{"compound": "La2O2(O2)", "space_group": "No. 12", "method": "r2SCAN meta-GGA", "net spin moment [μB/atom]": 0.00}
{"compound": "KTaSe2", "space_group": "P63/mmc", "system": "temperature: 300", "method": "HSE06 hybrid DFT", "largest eigenvalue of the κ_l tensor at 300 K (HSE06 + BTE) [W/m·K]": 10.33, "direction-averaged LTC in the isotopically pure limit at 300 K (phonon BTE at the HSE06 level) [W/m·K]": 7.99, "4-phonon scattering normalised by total scattering for heat-transporting modes at 300 K (phonon Boltzmann equation, HSE06 hybrid DFT) [%]": 5.7, "phonon mean free path at 50% cumulative lattice thermal conductivity at 300 K (BTE, HSE06) [nm]": 30.8, "phonon thermal conductivity along a at 300 K from the BTE with HSE06 force constants [W/m·K]": 10.33, "lattice thermal conductivity along the b axis at 300 K from the Boltzmann transport equation with HSE06 [W/m·K]": 10.33}
{"compound": "niobium lead silicide (Nb6PbSi)", "space_group": "No. 210", "method": "r2SCAN meta-GGA", "net spin moment [μB/atom]": 0.00}
{"compound": "beryllium gallium tin arsenide (BeGa2SnAs4)", "space_group": "No. 121", "method": "r2SCAN meta-GGA", "ρ [g cm⁻³]": 5.23, "energy relative to the most stable decomposition products [meV/atom]": -2, "atomisation energy per atom [eV per atom]": 3.37}